DFT results

Sb2SeTe2, sheet, +1.6% equibiaxial in-plane strain / DFT-PBEsol / energy relative to the unstrained structure: 3.663 meV per atom / mean in-plane stress (σxx + σyy)/2 (negative in compression): 1.240 N/m